First-principles data

With DFT-HSE06, we obtain for Bi2Mn2O3Se2 (space group #139) a mean altermagnetic splitting in HSE06 of 0.632 eV.
With a test of r²SCAN+U's magnetic order (no splitting calculated), we obtain for Sr8V6O19 (space group C2) (remark: not an altermagnet) a mean altermagnetic splitting in HSE06 of 0.000 eV.
Calculations on Rb2CrCl5·H2O (space group Pnma) with a test of r²SCAN+U's magnetic order (no splitting calculated) (remark: not an altermagnet, but too close in energy to one to be ranked) yield a mean altermagnetic splitting in HSE06 of 0.000 eV.
With a study of an altermagnet's splitting in HSE06 (with r²SCAN+U's k-mesh correction), we obtain for molybdenum pentoxide (space group #15) (remark: from a coarse k-mesh) a mean altermagnetic splitting in HSE06 of 0.291 eV.
With a study of an altermagnet's splitting in HSE06 (with r²SCAN's k-mesh correction), we obtain for hollandite-type manganese dioxide (remark: from a coarse k-mesh) a mean altermagnetic splitting in HSE06 of 0.083 eV.
Calculations on SrFe2S4 (space group #97) with DFT-HSE06 yield a mean altermagnetic splitting in HSE06 of 0.023 eV.
With a test of r²SCAN's magnetic order (no splitting calculated), we obtain for BaFeN (space group #63) (remark: not an altermagnet) a mean altermagnetic splitting in HSE06 of 0.000 eV.
With DFT-HSE06, we obtain for TiTcO4 (space group #113) a mean altermagnetic splitting in HSE06 of 0.074 eV.